Computed values

| Compound | System | Theory | Remark | Result |
|---|---|---|---|---|
| amorphous HfO₂ with 6.7 OH per 100 Å² of surface | reaction LaCp3 → La(C5H5)2* + C5H5* (LaCp3 = tris(cyclopentadienyl)lanthanum), at a gas pressure of 10 Pa, in a 1.19 nm² simulation cell | transition-state theory on ωB97M-V//r2SCAN+rVV10 | r2SCAN+rVV10 missed its lab check on sticking probabilities; one patch of a glass that a learned potential made; with estimated vibrations | log10 of the forward rate constant from the adsorbed state (s⁻¹) at 250 °C 5.1 |
| α-cristobalite SiO₂(101) surface with 4.9 Si-H groups per nm² | reaction Ru(PhEt)(Et-chd) → Ru(PhEt)* + Et-chd (with further changes of bonds; Ru(PhEt)(Et-chd) = (1-ethyl-1,4-cyclohexadiene)(ethylbenzene)ruthenium), at a gas pressure of 10 Pa, in a 1.63 nm² simulation cell | transition-state theory on HSE06-D3(BJ)//r2SCAN+rVV10 | r2SCAN+rVV10 missed its lab check on sticking probabilities; a lower path may exist; an upper limit; from a constrained structure, not a true saddle; other bonds change too; with estimated vibrations | log₁₀ of the net reaction rate per surface site (s⁻¹) at 150 °C, side reactions ignored -9.2; log₁₀ of the net reaction rate per surface site (s⁻¹) at 250 °C, side reactions ignored -7.6; log₁₀ of the net reaction rate per surface site (s⁻¹) at 350 °C, side reactions ignored -6.4; log₁₀ of the net reaction rate per surface site (s⁻¹) at 450 °C, side reactions ignored -5.6 |
| clean copper (111) surface | reaction [C3H7O]* + Hf(NMe2)4 → NMe2* + [C3H7O]Hf(NMe2)3 (Hf(NMe2)4 = tetrakis(dimethylamido)hafnium) at a full inhibitor layer of isopropanol (bound by iPrOH → C3H7O* + ½ H2; 3.4 per nm²), 1.48 nm² of surface per supercell | rev-vdW-DF2//r2SCAN+rVV10 | not checked against measurements; from a constrained structure, not a true saddle | ΔETS (vs. separated reactants) 0.31 eV; activation barrier from the adsorbed state 0.78 eV |
| clean tungsten (110) surface | reaction Hf(NMe2)4 → C8H23HfN4* + H* (by C-H scission; Hf(NMe2)4 = tetrakis(dimethylamido)hafnium) at a full inhibitor layer of imidazole (bound by imidazole → C3H3N2* + ½ H2; 6.1 per nm²), 1.48 nm² of surface per supercell | optB88-vdW//r2SCAN+rVV10 | not checked against measurements; from a constrained structure, not a true saddle; the inhibitors move aside, over an unknown barrier | ΔETS (vs. separated reactants) 2.39 eV; activation barrier from the adsorbed state 3.25 eV; ΔE‡ shift of the TS level by the inhibitor (inhibited − uninhibited, best site on each) 5.31 eV |
| pristine (100) surface of TiN | tris(acetylacetonato)iridium adsorbed, at a gas pressure of 10 Pa, in a 1.78 nm² simulation cell | transition-state theory on optB88-vdW//r2SCAN+rVV10 | not checked against measurements; the adsorbed molecule has a nearly broken bond | base-10 logarithm of the equilibrium fractional coverage of the intact adsorbate at 250 °C, without reactions 0.0 |
| clean ruthenium (10-10) surface | bis(ethylcyclopentadienyl)ruthenium adsorbed on a full inhibitor layer of (dimethylamino)trimethylsilane (bound by SiMe3(NMe2) → SiC5H14N* + ½ H2; 2.2 per nm²), 0.92 nm² of surface per supercell | r2SCAN+rVV10 | not checked against measurements; its electronic state is in doubt; r2SCAN+rVV10's magnetism here may be an artefact | molecular adsorption energy (negative if bound) -1.10 eV |
| β-Si₃N₄(0001) covered with Cl (6.0 nm⁻²) and NH (6.0 nm⁻²) | reaction MoF6 → MoF5(Cl)* + F* (in which the surface's Si-Cl bond parts, with what it took from the surface in brackets), 1.50 nm² of surface per supercell | r2SCAN+rVV10 | - | Bader partial charge on the reacting Si atom in the transition-state structure 3.16 e; Bader partial charge on the reacting Cl atom in the transition-state structure -0.55 e; Bader partial charge on the reacting Mo atom in the transition-state structure 3.11 e; Bader partial charge on the reacting F atom in the transition-state structure -0.77 e |